We ran SevenNet-l3i5 (machine-learned potential) on Ba substituting for Ca in SrCaInN in Cmcm (substitution level 1/8) and found that its ΔE_sub is 1.08 eV. When Ca6SiGeN6 in R3 is calculated with PBEsol, the hole conductivity effective mass (directional harmonic mean) is 1.201 m_e, the VRH shear modulus G is 56.07 GPa, the Young's modulus (Voigt–Reuss–Hill average) is 137.8 GPa, the highest Γ-point phonon frequency of the simulation cell is 740.9 cm⁻¹, the Ca3GeN3–Ca3SiN3 mixing energy (R-3 endmembers as reference) is -5.844 meV atom⁻¹ and the isotropic Poisson ratio (VRH) is 0.229.